Calculated properties

compound & system & theory & remark & top filled electronic level, measured from the vacuum level on the side where the atom sits [eV] & lowest unoccupied molecular orbital (LUMO) energy with respect to the vacuum on the atom's side of the sheet [eV] \\
\hline
Ga/1H-MoTe$_{2}$ free-standing monolayer with one Te2 double vacancy, both Te atoms of a column removed (one Ga atom) & where it lands, in a periodic sheet of 61 atoms & HSE06+rVV10 on r2SCAN+rVV10 geometries & - & -5.10 & -4.10 \\
one Re atom on free-standing monolayer 1T-ZrS2 with one S vacancy in the upper face & where it lands from above, in a periodic sheet of 47 atoms & r2SCAN+rVV10 & - & -5.79 & -5.04 \\
one Nb atom on suspended single-layer 1H-MoSe$_{2}$ with a vacancy cluster of one Mo plus three nearest-neighbour Se atoms, cut from the top face & where it lands from above, in a periodic sheet of 77 atoms & HSE06+rVV10 on r2SCAN+rVV10 geometries & - & -5.62 & -4.83 \\
one Ta atom adsorbed on 2% biaxially tensile-strained free-standing pristine monolayer 1H-WSe$_{2}$ & where it lands, in a periodic sheet of 81 atoms & r2SCAN+rVV10 & - & -4.37 & -3.96 \\
one V atom on free-standing monolayer 1H-MoS2 with three empty S columns about one ring & where it lands, in a periodic sheet of 75 atoms & r2SCAN+rVV10 & - & -5.54 & -5.09 \\
one Cs atom on free-standing monolayer h-BN with a Stone-Wales defect & where it lands from above, in a periodic sheet of 72 atoms & r2SCAN+rVV10 & the atom heals the defect & -2.33 & -1.59 \\
single lead atom on free-standing monolayer 1H-MoS$_{2}$ with O in place of both S atoms of one column & where it lands, in a periodic sheet of 81 atoms & HSE06+rVV10 on r2SCAN+rVV10 geometries & - & -4.47 & -4.12 \\
Sr/1H-WS$_{2}$ free-standing monolayer with two adjacent top-face S monovacancies (one Sr atom) & where it lands from above, in a periodic sheet of 79 atoms & HSE06+rVV10 on r2SCAN+rVV10 geometries & - & -4.59 & -3.60 \\
one Zr atom on free-standing monolayer 1H-MoTe2 with O in place of one Te of the upper face & where it lands from above, in a periodic sheet of 63 atoms & HSE06+rVV10 on r2SCAN+rVV10 geometries & the spin state depends on the k-mesh & -4.68 & -3.83 \\